Simulation summary

PET-OMat-S (machine-learned potential) run on CaMgZn2Al (I-4m2, no. 119) finished: second-order elastic constant C11 = 48.75 GPa, second-order elastic constant C12 = 52.38 GPa, second-order elastic constant C13 = 38.72 GPa, second-order elastic constant C33 = 68.98 GPa, second-order elastic constant C44 = 29.30 GPa